DFT results

compound	symmetry	functional	result
RbAlGe2O6	Cmcm	hybrid DFT (HSE06)	theoretical min. direct gap 6.33 eV
ThCuKS3	Cmcm	DFT (r2SCAN)	formation energy per atom -1.69 eV atom⁻¹
Be3FeMn2	Cm	DFT (r2SCAN)	mass density 5.21 g/cc; cohesive energy (E_coh) 3.80 eV atom⁻¹; density of states at the Fermi energy 0.439 per eV per atom
AgCaP	P-62m	DFT (r2SCAN)	mass density 4.98 g/cc; energy relative to the most stable decomposition products -21 meV atom⁻¹; cohesive energy (E_coh) 3.66 eV atom⁻¹
NaCr3O6	C2/c	DFT-PBE	formation energy per atom -1.90 eV atom⁻¹
ReRuSiP	Pmc21	DFT (r2SCAN)	shear modulus of elasticity 125 GPa; Young's modulus E 319 GPa
BiTlF6	R-3	DFT (r2SCAN)	atomic volume 17.6 A^3/atom
HSBr	P2_1	r²SCAN+D4	mass density 3.04 g/cc